First-principles data

| Compound | Functional | Remark | Energy relative to the R-3 phase [meV atom⁻¹] |
|---|---|---|---|
| cubic double perovskite Ba2LuBiO6 | sX-LDA | doubtful: it includes the strain energy of another functional's geometry | 7.14 |